DFT results

Calculations on Ba$_2$PtF$_6$ (space group Cmce, no. 64) with DFT (r2SCAN) yield a ratio of bulk to shear moduli (K/G) of 4.96, a P-wave velocity V$_P$ of 3.63 km/s, a transverse elastic wave velocity v$_t$ of 1.45 km/s, an average acoustic velocity of 1.64 km/s, a Debye temperature θ$_D$ of 185 K and a minimal lattice thermal conductivity (k$_{min}$) of 0.52 W/m-K.
Calculations on Ba$_4$GaNbO$_8$ (space group P2$_1$/c, no. 14) with DFT (r2SCAN) yield a magnitude of C$_Q$(Nb) of 22.0 MHz and a highest ν$_{NQR}$(Nb) of 3.46 MHz.
Calculations on C$_8$H$_{11}$Cl$_2$N$_3$O$_4$ (space group P$\bar{1}$, no. 2) with r2SCAN+rVV10 yield a calculated band gap of 3.87 eV.
Calculations on Ca$_2$YScS$_4$ (space group P2/m, no. 10) with DFT (r2SCAN) yield a bulk elastic modulus of 80 GPa.
With r2SCAN+rVV10, we obtain for KCuPaSe$_3$ (space group Cmcm, no. 63) a formation enthalpy of -1.36 eV per atom.
With r2SCAN+rVV10, we obtain for RaSr3Cl8 (space group I4/mmm) a formation enthalpy of -2.92 eV per atom.
Calculations on Ag2USe3 (space group P21/m, #11) with r2SCAN+rVV10 yield a Bader partial charge averaged over Ag sites of 0.34 e, a Bader partial charge averaged over U sites of 1.94 e and a Bader partial charge averaged over Se sites of -0.87 e.
Calculations on SrLaNiO$_4$ (space group I4mm, no. 107) with hybrid DFT (HSE06) yield a maximum absolute local magnetic moment on Ni (atomic-sphere integration) of 1.18 Bohr magnetons.